NaPbSeBr (P4/nmm) was studied in r²SCAN, where its electron effective mass equals 0.23 mₑ.
alpha-gallium germanium telluride was studied in r2SCAN+rVV10, where its electron effective mass equals 0.10 mₑ.